Calculated properties

formula & case & theory & remark & result \\
\hline
slab model of the orthorhombic Pca21 ZrO₂ (101) surface (free-standing, 8 cation layers) & polar axis c, with 1 × (O replaced by NH) on each face per 37 Å² cell & HSE06 on r2SCAN+rVV10 geometries & not checked against measurements; it may have no barrier to the lower form; sensitive to the arrangement of H; only metastable; the k-mesh can miss a band edge & bulk-referenced electron affinity (negative polarization face) 2.21 eV \\
free-standing (112) slab of tetragonal (P42/nmc) Hf₀.₅Zr₀.₅O₂ with 8 cation layers & indexed on a 3.6 × 3.6 × 5.2 Å cell, Hf and Zr in alternate planes, at -1.5% biaxial strain, bare & HSE06 on r2SCAN+rVV10 geometries & not checked against measurements; the k-mesh can miss a band edge & electron affinity measured from the bulk E_C to the mean of the two surface vacuum levels 2.05 eV \\
a free-standing (001) film of 6 cation layers cut from polar orthorhombic (Pca21) HfO2 & polar axis c, 1×2 cell, with 1 × (F⁻ added on the positive face and O replaced by F on the negative face) per 52 Å² cell & r2SCAN+rVV10 & not checked against measurements; the k-mesh can miss a band edge & bulk-referenced electron affinity (negative polarization face) 2.96 eV \\
isolated slab of 6 cation layers cleaved from bulk rutile TiO₂ (P42/mnm) along the (110) plane & 2×1 cell, bare, doped with 1 La for Ti and 1 F for O per 38 Å² cell, dopants in the second cation layer & one-shot HSE06 on r2SCAN+rVV10 orbitals and geometries & not checked against measurements; one-shot gaps come out too wide in this compound; the k-mesh can miss a band edge & EA (surface nearest the dopants) 4.78 eV; E_EA at the face opposite the dopant side 4.34 eV; calculated band gap (counting any surface states) 3.89 eV \\